Simulation summary

Ru-Rh-Pt compound RuRhPt₂ [Cm] | r2SCAN | D(EF) with spin-orbit interaction 1.05 per eV per atom | E_coh (SOC) 5.42 eV atom⁻¹
cesium silver mercury oxide (Cs₈Ag₂HgO) [P1̄] | r2SCAN | D(EF) with spin-orbit interaction 0.07 per eV per atom
Ba4Ta3VO12 [Im-3m] | r²SCAN+U | D(EF) with spin-orbit interaction 0.15 per eV per atom
ThNiSiH [P3m1] | r2SCAN | D(EF) with spin-orbit interaction 0.42 per eV per atom